Formula & Space group & Method & Remark & E$_{f}$ [eV/atom] \\
\hline
GeSi5 & C2/m & optB88-vdW & - & 0.02 \\
Zn$_{2}$Ge$_{2}$P$_{3}$Bi & C2 & hybrid DFT (HSE06) & - & -0.11 \\
YSc$_{5}$WO$_{12}$ & P1 & hybrid DFT (HSE06) & - & -3.43 \\
BaCaZn & I4mm & rMS-RPBEl & - & -0.10 \\
TiPt$_{6}$Pd & P4/mmm & hybrid DFT (HSE06) & - & -0.57 \\
CdHfZn$_{4}$ & P6/mmm & r2SCAN+D3(BJ)-ATM & - & -0.17 \\
Cu$_{4}$Zr$_{2}$Se$_{3}$S$_{3}$ & Cm & vdW-DF-cx & doubtful: it includes the strain energy of another functional's geometry & -0.85 \\
BaAuSi & P$\bar{6}$m2 & hybrid DFT (HSE06) & - & -0.57 \\
CdSnAsBi & I2$_{1}$2$_{1}$2$_{1}$ & PBEsol+D3(BJ) & doubtful: it includes the strain energy of another functional's geometry & 0.12 \\
AgBSe$_{2}$ & I$\bar{4}$2d & SevenNet-l3i5 (machine-learned potential) & - & -0.07 \\
ordered AgIn$_{0.5}$Ga$_{0.5}$ & P4/mmm & DFT (r2SCAN) & - & 0.06 \\
TlCdInCl$_{6}$ & P312 & DFT (r2SCAN) & - & -1.36 \\
MgCdSe2 & Pmc21 & DFT-LDA & doubtful: it includes the strain energy of another functional's geometry & -0.88 \\
Sn$_{4}$Zn$_{2}$S$_{3}$Se$_{3}$ & P3m1 & GAM & - & -0.35 \\
Re2SSeTe2 & P3m1 & DFT (PBEsol) & doubtful: it includes the strain energy of another functional's geometry & 0.10 \\
BaMgTl$_{2}$Cl$_{6}$ & R$\bar{3}$ & hybrid DFT (HSE06) & - & -1.84 \\